Calculated properties

Within DFT (r2SCAN), diffusion of the interstitial B along the (211) twin boundary in C11b WSi2 (remark: not checked against measurements; some host atoms leave their sites in the lowest form) is found to have a diffusion barrier along [1-20] of 1.20 eV, a diffusion barrier along [21-5] of 1.20 eV, a minimum migration barrier over directions, relative to the bulk value of -0.52 eV and a migration barrier in the easiest direction minus the bulk's, plus the segregation energy of -2.23 eV.
Within RPBE, substitutional Ag–V_Ni pair diffusion along the Σ3 (111)[1-10] symmetric tilt grain boundary in CsCl-type NiAl (remark: not checked against measurements; a lower path may exist) is found to have a diffusion barrier along [1-10] of 2.55 eV, a diffusion barrier along [11-2] of 2.55 eV, a minimum migration barrier over directions, relative to the bulk value of 0.22 eV and a migration barrier in the easiest direction minus the bulk's, plus the segregation energy of -0.64 eV.
Within DFT (PBEsol), diffusion of the pair of substitutional Cl and a vacancy on Si sites along the coincidence interface of Si-terminated CoSi2(111) with β-Si3N4(0001) (4:1 lattice match, 0° rotation, strains of -1.2% and -1.2% in Si3N4) (remark: the same calculation in r2SCAN missed its lab check; an idealized interface; depends on the coverage, as the cell is narrow) is found to have a diffusion barrier along [-101] of 2.28 eV, a diffusion barrier along [1-21] of 2.28 eV, a minimum migration barrier over directions, relative to the bulk value of 0.56 eV and a migration barrier in the easiest direction minus the bulk's, plus the segregation energy of -0.83 eV.
Mg diffusing by the vacancy mechanism in IrSi (Pnma, No. 62) (Si-site species + V_Si pair, cell setting with b < a < c) was studied in RPBE on r2SCAN geometries (remark: not checked against measurements; an upper bound; activation energies built on it missed their lab check), where its diffusion barrier along [010] equals 1.22 eV, its upper limit on the migration energy for diffusion in all three dimensions equals 1.89 eV and its highest saddle-point energy for solute jumps, relative to the most stable solute–vacancy pair equals 0.27 eV.
Within RPBE, diffusion of the interstitial H along the coherent interface of C54 TiSi2(001) with O-terminated α-quartz SiO2(0001) (supercell of 1:1 surface unit cells, 0.1° in-plane rotation, -2.9% and -3.4% strain applied to SiO2, indexed with a < b < c) (remark: the same calculation in r2SCAN missed its lab check; an idealized interface) is found to have a diffusion barrier along [110] of 0.71 eV, a migration energy in the plane, orthogonal to [110] of 0.71 eV, a minimum migration barrier over directions, relative to the bulk value of 0.33 eV and a migration barrier in the easiest direction minus the bulk's, plus the segregation energy of -0.19 eV.
Be migration by the interstitial mechanism in ZrSi2 (Cmcm) (axes c < a < b) was studied in RPBE on r2SCAN geometries (remark: not checked against measurements), where its activation energy for migration within the (010) plane equals 2.12 eV, its upper limit on the migration energy for diffusion in all three dimensions equals 3.36 eV and its highest saddle-point energy along the Be diffusion path relative to bulk Be equals 3.00 eV.
Within PBEsol on r2SCAN geometries, Li diffusing by the vacancy mechanism in AlV2C (P6_3/mmc, No. 194) (occupying the Al lattice site, associated with a missing Al atom) (remark: not checked against measurements; activation energies built on it missed their lab check) is found to have an activation energy for migration within the (001) plane of 0.84 eV and a highest saddle-point energy for solute jumps, relative to the most stable solute–vacancy pair of 0.80 eV.
Cd diffusing by the vacancy mechanism in AlMo3 (Pm-3n, No. 223) (occupying the Mo lattice site, associated with a missing Mo atom) was studied in DFT (r2SCAN) (remark: not checked against measurements; an upper bound; activation energies built on it missed their lab check), where its diffusion barrier along [010] equals 4.00 eV, its upper limit on the migration energy for diffusion in all three dimensions equals 4.41 eV and its highest saddle-point energy for solute jumps, relative to the most stable solute–vacancy pair equals 2.59 eV.
Within DFT (r2SCAN), Al vacancy (V_{Al}) diffusion in AlSc (Pm-3m, No. 221) (diffusion of a constituent element) (remark: not checked against measurements; the whole cell distorts, so it may depend on the cell's size; an upper bound; activation energies built on it missed their lab check) is found to have an Em (3D) of 2.73 eV.
Within RPBE, diffusion of the interstitial F in bulk NiSi2 (remark: the same calculation in r2SCAN missed its lab check) is found to have an energy barrier for migration of 0.91 eV.
Within DFT (r2SCAN), Fe diffusing by the vacancy mechanism in NbN (P-6m2, No. 187) (occupying the Nb lattice site, associated with a missing Nb atom) (remark: not checked against measurements; activation energies built on it missed their lab check) is found to have an activation energy for migration within the (001) plane of 2.47 eV, an upper limit on the migration energy for diffusion in all three dimensions of 3.59 eV and a highest saddle-point energy for solute jumps, relative to the most stable solute–vacancy pair of 1.50 eV.
Within optB86b-vdW on r2SCAN geometries, Os diffusing by the vacancy mechanism in Au (Fm-3m, No. 225) (occupying the Au lattice site, associated with a missing Au atom) (remark: not checked against measurements; a moment differs between the k-meshes) is found to have an Em (3D) of 1.65 eV and an Eb(solute–vacancy), with Eb > 0 for attraction of 0.03 eV.